DFT results

Calculations on Zn3BeTe4 (space group P-43m) with r²SCAN yield a largest principal value of the r2SCAN BTE lattice thermal conductivity tensor at 300 K of 15.30 W m⁻¹ K⁻¹.
Calculations on hexagonal C₆N₁₆ (space group P6₃/m, no. 176) with HSE yield a net spin moment of 0.00 μB per atom.
Calculations on rhombohedral SrGa₂P₂ (space group R-3m, no. 166) with rev-vdW-DF2 yield a crystal density of 4.26 g/cm^3 and a signed distance to the hull of all other phases (positive above) of 9 meV/atom.
With r²SCAN, we obtain for an orthorhombic SrCd₂In(113) slab (space group Amm2, no. 38) a surface energy σ of 0.69 J/m2.
With Boltzmann equation in r²SCAN+rVV10, with Se's mass set to 32.1, we obtain for monoclinic HfSe₃ (space group P2₁/m, no. 11) (temperature: 300, mass of: Se, mass: 32.1) a Tr(κ_ph)/3 at T = 300 K from the phonon Boltzmann equation at the r2SCAN level, with one atomic species assigned a different mass of 6.87 W m⁻¹ K⁻¹, a phonon thermal conductivity κ_ph in the highest-κ direction at 300 K, from the Boltzmann equation with r2SCAN and a modified mass for one element of 13.22 W m⁻¹ K⁻¹, a lowest directional κ_L at 300 K (r2SCAN, phonon BTE, mass of one element altered) of 1.07 W m⁻¹ K⁻¹, a r2SCAN-BTE phonon thermal conductivity anisotropy factor (highest/lowest direction) at 300 K after changing the atomic mass of one element of 12.31, an orientationally averaged lattice thermal conductivity κ_l at 300 K with monoisotopic elements and mass substitution on one species (Peierls–Boltzmann equation, r2SCAN) of 6.95 W m⁻¹ K⁻¹ and a mean relative phonon linewidth at 300 K (BTE, r2SCAN, one element's mass changed) of 2.29 %.
Calculations on monoclinic Rb₂Nb₃Cl₉ (space group C2/m, no. 12) with r²SCAN+rVV10 yield a net spin moment of 0.00 μB per atom.
With r²SCAN, we obtain for AgCu2TaS4 (space group P-42m) a crystal density of 4.93 g/cm^3, a signed distance to the hull of all other phases (positive above) of -10 meV/atom and a cohesive energy per atom of 4.49 eV atom⁻¹.
With r²SCAN+U, quasi-harmonic to first order, we obtain for monoclinic ZnNi₄O₅ (space group C2/m, no. 12) a mean linear thermal expansivity α (r2SCAN+U, T = 300 K) of 10.2 ppm/K, a mean linear thermal expansion coefficient from 300 to 1000 K calculated with r2SCAN+U of 11.7 ppm/K, a thermodynamic Grüneisen parameter at 300 K from r2SCAN with a Hubbard U correction of 1.69 and an isochoric thermal pressure coefficient γ_V at 300 K from r2SCAN with a Hubbard U correction of 6.17 MPa/K.
With anisotropic Eliashberg theory in r²SCAN, we obtain for tetragonal Zr₄CuGe (space group P4/mcc, no. 124) (spin-orbit: if heavy) an anisotropic Migdal–Eliashberg critical temperature T_c (r²SCAN, SOC-corrected where applicable) of 8.4 K.
With r²SCAN, we obtain for Y10Ga3Bi3 (space group P-62m) (remark: the magnetic order is undecided) a largest site-resolved magnetic moment of 0.08 μB, a magnetization of 0.02 T, an absolute DOS spin polarization at E_F of 9 % and a min(E_non-FM) − E_FM of 1 meV per magnetic atom.
Calculations on orthorhombic Mg₂ZnTe₃ (space group Cmc2₁, no. 36) with HSE yield a calculated bandgap energy of 2.95 eV.
With r²SCAN, we obtain for orthorhombic Ca₃Pd₄Ge₄ (space group Immm, no. 71) an intrinsic London penetration depth from r²SCAN, with any correction for spin-orbit coupling of 55 nm, a clean-limit coherence length (r2SCAN, with any SOC correction) of 1250 nm, a product λ⟨ω²⟩ of EPC constant and mean square phonon frequency in r2SCAN, with any SOC correction of 92 meV² and an ω_log of 10.9 meV.
Calculations on orthorhombic CaTeO₄ (space group Pbcn, no. 60) with HSE yield a calculated direct gap E_g^dir of 4.41 eV.
With r²SCAN, we obtain for an orthorhombic HoIrSi₂(111) slab (space group Cmcm, no. 63) a surface energy σ of 1.52 J/m2.
With r²SCAN, we obtain for tetragonal ordered ZnSn₀.₅Ge₀.₅Sb₂ (space group I-4, no. 82) a largest principal value of the r2SCAN BTE lattice thermal conductivity tensor at 300 K of 12.86 W m⁻¹ K⁻¹.
With an optimally tuned hybrid with spin-orbit coupling, we obtain for monoclinic AgMg₂InSe₄ (space group Cm, no. 8) a calculated bandgap energy of 1.68 eV.
With r²SCAN, we obtain for a rhombohedral Fe₃Al₁₃(10-10) slab (space group R3c, no. 161) (NM calculation) a surface energy σ of 1.46 J/m2.
With r²SCAN, we obtain for an orthorhombic TmMn₆Al₆(011) slab (space group Imm2, no. 44) a surface energy σ of 1.59 J/m2.
Calculations on monoclinic Ca₂(O₂)Cl₂ (space group C2/m, no. 12) with r²SCAN yield a formation energy per atom of -2.43 eV atom⁻¹.
Calculations on rhombohedral Sm₂Mn₂Fe₁₅ (space group R-3m, no. 166) with r²SCAN (remark: 4f moments left out) yield a largest site-resolved magnetic moment of 3.55 μB, a magnetization of 1.94 T, an absolute DOS spin polarization at E_F of 66 % and a min(E_non-FM) − E_FM of 46 meV per magnetic atom.
With r²SCAN, we obtain for orthorhombic BiTiNbO₆ (space group Pna2₁, no. 33) (temperature: 300) a c-axis lattice thermal conductivity at 300 K from the Boltzmann transport equation with r2SCAN of 2.65 W m⁻¹ K⁻¹.
Calculations on cubic BiRhS (space group P2₁3, no. 198) with r²SCAN+rVV10 yield a crystal density of 9.79 g/cm^3, a signed distance to the hull of all other phases (positive above) of -76 meV/atom and a cohesive energy per atom of 4.34 eV atom⁻¹. In experiments on it, the density is 9.88 g/cm³ (pyrite-type derivative, 298 K, X-ray density).
With r²SCAN, we obtain for orthorhombic LiGeSbTe₃ (space group Imm2, no. 44) a formation energy per atom of -0.33 eV atom⁻¹.
Calculations on HfMoGe (space group Pnma) with r²SCAN yield a bulk modulus B_0 of 188 GPa.